Calculated properties

When three-coordinated Si defect (2 × Si, 1 × O neighbors) near the interface of Si(001) with HfO2 (0.6 Å into the Si from interface 2, the lower (001) face of Si against HfO2, total charge +1, reaction: Si-H + H in a bond of the channel → bare Si + H2) is calculated with r2SCAN meta-GGA (remark: one path at one site in one model; the same calculation in HSE06 missed its lab check), the ΔE_IS relative to a lone neutral dangling bond, H2 gas and a hole at E_v of Si is -0.40 eV, the transition-state energy E_TS referenced to an isolated neutral DB, H2(g) and a hole at the silicon valence band edge is 0.65 eV and the energy of the final configuration relative to an isolated uncharged dangling bond, H2 in vacuum and a hole at the valence-band maximum of silicon is -0.03 eV.
We ran HSE06 hybrid DFT on three-coordinated Si defect (2 × Si, 1 × O neighbors) near the interface of Si(001) with Al2O3 (0.6 Å into the Si from interface 2, the lower (001) face of Si against Al2O3, total charge +1, reaction: Si-H + H on an anion → bare Si + H2) (remark: one path at one site in one model; the reactants have a lower arrangement; this method missed its lab check) and found that its ΔE_IS relative to a lone neutral dangling bond, H2 gas and a hole at E_v of Si is -0.38 eV.
When Si dangling bond with two N and one O back bonds near the Si(001)/Si4O5N2 interface (1.9 Å into the amorphous Si4O5N2 from interface 1, total charge +1, reaction: Si-H + H on an anion → bare Si + H2) is calculated with HISS (remark: one path at one site in one model; the bonds that change differ from those named; the reactants have a lower arrangement; not checked against measurements), the ΔE_IS relative to a lone neutral dangling bond, H2 gas and a hole at E_v of Si is -1.31 eV.
When an O3≡Si• dangling bond near the SiO2/Si(001) interface (3.1 Å into the amorphous SiO2 from interface 1, total charge +1, reaction: Si-H + H on an anion → bare Si + H2) is calculated with HISS (remark: one path at one site in one model; the H2 is bound to the site; the same calculation in HSE06 missed its lab check), the ΔE_IS relative to a lone neutral dangling bond, H2 gas and a hole at E_v of Si is -1.57 eV, the transition-state energy E_TS referenced to an isolated neutral DB, H2(g) and a hole at the silicon valence band edge is -0.32 eV and the energy of the final configuration relative to an isolated uncharged dangling bond, H2 in vacuum and a hole at the valence-band maximum of silicon is -0.61 eV.
When a near-interface N-Si2 dangling bond in the Si3N4/Si(001) system (0.0 Å into the Si from interface 2, total charge +1, reaction: among the atoms of N-H + H in a bond of the channel, a step that breaks Si-H and Si-H and forms Si-Si and N-H) is calculated with r2SCAN meta-GGA (remark: one path at one site in one model; the reactants have a lower arrangement; the same calculation in HSE06 missed its lab check), the ΔE_IS relative to a lone neutral dangling bond, H2 gas and a hole at E_v of Si is -1.52 eV.
When a Si dangling bond (backed by three Si) near the interface of HfO2/SiO2 on Si(001) (0.4 Å into the Si from interface 1, the upper (001) face of Si against SiO2, total charge +1, reaction: Si-H + H in a bond of the channel → bare Si + H2) is calculated with HISS (remark: one path at one site in one model; the same calculation in HSE06 missed its lab check), the ΔE_IS relative to a lone neutral dangling bond, H2 gas and a hole at E_v of Si is -0.64 eV, the transition-state energy E_TS referenced to an isolated neutral DB, H2(g) and a hole at the silicon valence band edge is 0.36 eV and the energy of the final configuration relative to an isolated uncharged dangling bond, H2 in vacuum and a hole at the valence-band maximum of silicon is -0.15 eV.
When an unsaturated bond on a Si atom bonded to three other Si atoms, close to the interface of Si2N2O on Si(001) (1.0 Å into the Si from interface 2, total charge +1, reaction: Si-H + H on an anion → bare Si + H2) is calculated with HSE06 hybrid DFT (remark: one path at one site in one model; the H2 is bound to the site; this method missed its lab check), the ΔE_IS relative to a lone neutral dangling bond, H2 gas and a hole at E_v of Si is -0.45 eV, the transition-state energy E_TS referenced to an isolated neutral DB, H2(g) and a hole at the silicon valence band edge is 0.35 eV and the energy of the final configuration relative to an isolated uncharged dangling bond, H2 in vacuum and a hole at the valence-band maximum of silicon is 0.17 eV.